Calculated properties

When Cl at the (10-12)[1-210] symmetric tilt boundary in hexagonal close-packed Ru (occupying Ru lattice sites, 5.84 solutes per nm²) is calculated with r2SCAN + Landauer transport (remark: this method missed its lab check on pure metals' clean boundaries; may not be converged), the change in specific resistance relative to the clean grain boundary is 0.352 fΩ m², the area-specific resistance is 0.896 fΩ m², the average reflection probability R is 60.9 % and the Landauer–Büttiker conductance per unit area is 0.6799 ×10¹⁵ S/m².
When bcc Mo bicrystal containing interstitial C at an asymmetric Σ75 boundary, (3 -4 0)∥(2 -11 10), misoriented by 52.2° (site no. 72 of 140 in order of increasing energy from a machine-learning potential, 0.67 solutes per nm²) is calculated with PBEsol + Landauer transport (remark: the same calculation in r2SCAN missed its lab check on pure metals' clean boundaries), the change in specific resistance relative to the clean grain boundary is 0.004 fΩ m², the area-specific resistance is 0.910 fΩ m², the mean electron reflection probability for incidence from the (3 -4 0) grain is 52.9 %, the mean electron reflection probability for incidence from the (2 -11 10) grain is 52.2 % and the Landauer–Büttiker conductance per unit area is 0.5773 ×10¹⁵ S/m².
We ran LDA + Landauer transport on Mn at the Σ27 (115)[1-10] symmetric tilt grain boundary in fcc Cu (occupying Cu lattice sites, 3.01 solutes per nm²) (remark: the same calculation in r2SCAN missed its lab check on pure metals' clean boundaries; may depend on the cell's size; what a magnetic solute adds depends strongly on the functional; may not be converged; the boundary changed form in its last relaxation) and found that its change in specific resistance relative to the clean grain boundary is 0.108 fΩ m², its area-specific resistance is 0.227 fΩ m², its average reflection probability R is 20.4 % and its Landauer–Büttiker conductance per unit area is 0.9015 ×10¹⁵ S/m².
We ran r2SCAN + Landauer transport on S at the Σ3 (112)[1-10] symmetric tilt grain boundary in fcc Rh (interstitial, 2.83 solute atoms per nm²) (remark: this method missed its lab check on pure metals' clean boundaries; the functionals differ widely on the added resistance; may not be converged) and found that its change in specific resistance relative to the clean grain boundary is 0 fΩ m², its area-specific resistance is 0.367 fΩ m², its average reflection probability R is 45.9 % and its Landauer–Büttiker conductance per unit area is 1.250 ×10¹⁵ S/m².
We ran LAK + Landauer transport on magnesium at a Σ5 coincidence-site-lattice symmetric tilt boundary in fcc Ir, (210) plane and [001] tilt axis (occupying Ir lattice sites, 6.05 solutes per nm²) (remark: the same calculation in r2SCAN missed its lab check on pure metals' clean boundaries; may not be converged) and found that its change in specific resistance relative to the clean grain boundary is 0.556 fΩ m², its area-specific resistance is 1.04 fΩ m², its average reflection probability R is 67.8 % and its Landauer–Büttiker conductance per unit area is 0.6510 ×10¹⁵ S/m².
When substitutional Ni on the Al site at the Σ5(210)[001] symmetric tilt grain boundary of CsCl-type NiAl (areal solute density 5.45 atoms/nm²) is calculated with PBEsol + Landauer transport (remark: the same calculation in r2SCAN missed its lab check on pure metals' clean boundaries; may not be converged), the change in specific resistance relative to the clean grain boundary is 0.258 fΩ m², the area-specific resistance is 1.04 fΩ m², the average reflection probability R is 51.5 % and the Landauer–Büttiker conductance per unit area is 0.4952 ×10¹⁵ S/m².
We ran r2SCAN + Landauer transport on the CsCl-type RuAl Σ3 (111)[1-10] symmetric tilt boundary with interstitial H (areal solute density 6.49 atoms/nm²) (remark: this method missed its lab check on pure metals' clean boundaries; may not be converged) and found that its change in specific resistance relative to the clean grain boundary is 0.24 fΩ m², its area-specific resistance is 1.74 fΩ m², its average reflection probability R is 70.7 % and its Landauer–Büttiker conductance per unit area is 0.4064 ×10¹⁵ S/m².